DFT results

[DFT-r2SCAN] hexagonal Cr₅Si₃B (space group P6₃/mcm): ρλ figure of merit along the worst transport axis = 25.4 ×10⁻¹⁶ Ω m², transport spin polarization = -23 %
[DFT-r2SCAN] monoclinic Pt₈Rh₂V (space group C2/m): ρλ figure of merit along the worst transport axis = 11.5 ×10⁻¹⁶ Ω m², transport spin polarization = -16 %
[r²SCAN+rVV10] monoclinic Bi₃AgCa₃ (space group C2/m): ρλ figure of merit along the worst transport axis = 335 ×10⁻¹⁶ Ω m²
[DFT-r2SCAN] rhombohedral Ga₃RuSc₂ (space group R3̄m): ρλ figure of merit along the worst transport axis = 15.2 ×10⁻¹⁶ Ω m²
[DFT-r2SCAN] tetragonal Ag₄Sc₃ (space group I4/mmm): ρλ figure of merit along the worst transport axis = 46.3 ×10⁻¹⁶ Ω m²
[DFT-r2SCAN] hexagonal Pt₃Pu₅ (space group P6₃/mcm): ρλ figure of merit along the worst transport axis = 109 ×10⁻¹⁶ Ω m²
[DFT-r2SCAN] ZrRhIrSn (space group I-4m2): ρλ figure of merit along the worst transport axis = 81.4 ×10⁻¹⁶ Ω m²
[DFT-r2SCAN] orthorhombic Pt₄RhFe₃ (space group Pmma): ρλ figure of merit along the worst transport axis = 18.9 ×10⁻¹⁶ Ω m², transport spin polarization = 50 %
[r²SCAN+rVV10] La5GeBi4 (space group I4/m): ρλ figure of merit along the worst transport axis = 36.2 ×10⁻¹⁶ Ω m²
[DFT-r2SCAN] tetragonal SnGa₂Zn₂ (space group I4/mmm): ρλ figure of merit along the worst transport axis = 12.6 ×10⁻¹⁶ Ω m²
[DFT-r2SCAN] orthorhombic CoFeHf (space group Imma): ρλ figure of merit along the worst transport axis = 14.6 ×10⁻¹⁶ Ω m², transport spin polarization = 24 %
[r²SCAN+rVV10] SrCoGe (space group P4/nmm): ρλ figure of merit along the worst transport axis = 28.6 ×10⁻¹⁶ Ω m²
[DFT-r2SCAN] orthorhombic Ga₅Ag₃Ba₂ (space group Ibam): ρλ figure of merit along the worst transport axis = 35.0 ×10⁻¹⁶ Ω m²
[DFT-r2SCAN] hexagonal Bi₂ZnSc₆ (space group P6̄2m): ρλ figure of merit along the worst transport axis = 68.4 ×10⁻¹⁶ Ω m², transport spin polarization = 62 %
[DFT-r2SCAN] Y2Au2Ga3 (space group C2/m): ρλ figure of merit along the worst transport axis = 24.4 ×10⁻¹⁶ Ω m²
[DFT-r2SCAN] orthorhombic NbTi₂C₃ (space group Pnma): ρλ figure of merit along the worst transport axis = 14.8 ×10⁻¹⁶ Ω m²
[DFT-r2SCAN] HfRu5Al4 (space group P4/mmm): ρλ figure of merit along the worst transport axis = 16.0 ×10⁻¹⁶ Ω m²
[DFT-r2SCAN] tetragonal RhNb₅Ta₄ (space group P4/mmm): ρλ figure of merit along the worst transport axis = 13.4 ×10⁻¹⁶ Ω m²
[DFT-r2SCAN] orthorhombic Pt₆Ni₅Ge (space group Immm): ρλ figure of merit along the worst transport axis = 12.0 ×10⁻¹⁶ Ω m², transport spin polarization = 61 %
[DFT-r2SCAN] tetragonal MoTi₅ (space group P4/mmm): ρλ figure of merit along the worst transport axis = 23.7 ×10⁻¹⁶ Ω m²
[DFT-r2SCAN] orthorhombic Zn₃PtHf₄ (space group Pmm2): ρλ figure of merit along the worst transport axis = 47.5 ×10⁻¹⁶ Ω m²
[DFT-r2SCAN] hexagonal In₃Co₂Hf₃ (space group P6̄2m): ρλ figure of merit along the worst transport axis = 26.5 ×10⁻¹⁶ Ω m²
[DFT-r2SCAN] Cr2Pd6Pt (space group Fmmm): ρλ figure of merit along the worst transport axis = 10.5 ×10⁻¹⁶ Ω m²
[DFT-r2SCAN] monoclinic ZnPt₃Fe (space group C2/c): ρλ figure of merit along the worst transport axis = 17.4 ×10⁻¹⁶ Ω m², transport spin polarization = 53 %